DFT results

According to r2SCAN, SrPd5In7 in Imm2 has a width of hyperbolic range of 0.00 eV and a mean interband ε2 from 800 to 2500 nm of 52.
According to r2SCAN, Cu3Ag2Zn4 in C2/m has a width of hyperbolic range of 0.00 eV and a mean interband ε2 from 800 to 2500 nm of 7.8.
According to r2SCAN, Nb12PtGa3 in Pmmm has a width of hyperbolic range of 0.00 eV and a mean interband ε2 from 800 to 2500 nm of 60.
According to r2SCAN, Sr2AgZn in P4/mmm has a width of hyperbolic range of 0.00 eV and a mean interband ε2 from 800 to 2500 nm of 20.
At the r2SCAN+rVV10 level, InSb3 in Cmcm shows a width of hyperbolic range of 0.27 eV and a mean interband ε2 from 800 to 2500 nm of 39.
At the r2SCAN level, PrCuCd in P-62m shows a width of hyperbolic range of 0.00 eV and a mean interband ε2 from 800 to 2500 nm of 38.
According to r2SCAN, PtInGe in P4/nmm has a width of hyperbolic range of 0.00 eV and a mean interband ε2 from 800 to 2500 nm of 46.
According to r2SCAN, Cu2Ag3Zn4 in C2/m has a width of hyperbolic range of 0.00 eV and a mean interband ε2 from 800 to 2500 nm of 40.
At the r2SCAN level, Au8GaSb2 in C2/m shows a width of hyperbolic range of 0.00 eV and a mean interband ε2 from 800 to 2500 nm of 55.
According to r2SCAN, Ti2IrPd in P4/mmm has a width of hyperbolic range of 0.00 eV and a mean interband ε2 from 800 to 2500 nm of 44.
At the r2SCAN level, Cu15Zn in P4/mmm shows a width of hyperbolic range of 0.00 eV and a mean interband ε2 from 800 to 2500 nm of 5.9.
According to r2SCAN, Sr2Pd3CuSn4 in P-4m2 has a width of hyperbolic range of 0.00 eV and a mean interband ε2 from 800 to 2500 nm of 32.
According to r2SCAN, Ti4C2BiAs in P-6m2 has a width of hyperbolic range of 0.00 eV and a mean interband ε2 from 800 to 2500 nm of 42.
According to r2SCAN+rVV10, La6AsP3Se2 in C2/m has a width of hyperbolic range of 0.00 eV and a mean interband ε2 from 800 to 2500 nm of 0.75.
According to r2SCAN+rVV10, Ca6CuN in C2/m has a width of hyperbolic range of 0.00 eV and a mean interband ε2 from 800 to 2500 nm of 23.
According to r2SCAN, YCuAuSi2 in I-4m2 has a width of hyperbolic range of 0.02 eV and a mean interband ε2 from 800 to 2500 nm of 25.
At the r2SCAN level, SrPd2GaSn in P4/nmm shows a width of hyperbolic range of 0.00 eV and a mean interband ε2 from 800 to 2500 nm of 35.
At the r2SCAN level, BaAg2ZnGa in Imm2 shows a width of hyperbolic range of 0.00 eV and a mean interband ε2 from 800 to 2500 nm of 40.
At the r2SCAN level, Na2CuSe2 in Cmc21 shows a width of hyperbolic range of 0.36 eV and a mean interband ε2 from 800 to 2500 nm of 6.4.
At the r2SCAN level, Ca2ZnAl6 in C2/m shows a width of hyperbolic range of 0.00 eV and a mean interband ε2 from 800 to 2500 nm of 51.
At the r2SCAN level, AuSn4 in I41/a shows a width of hyperbolic range of 0.00 eV and a mean interband ε2 from 800 to 2500 nm of 77.
At the r2SCAN level, CaZn2Al in Cmcm shows a width of hyperbolic range of 0.00 eV and a mean interband ε2 from 800 to 2500 nm of 30.
At the r2SCAN level, Li2HfAl9 in P4/mmm shows a width of hyperbolic range of 0.00 eV and a mean interband ε2 from 800 to 2500 nm of 53.
At the r2SCAN level, Sr2Ag5Ga2 in P4/mmm shows a width of hyperbolic range of 0.00 eV and a mean interband ε2 from 800 to 2500 nm of 34.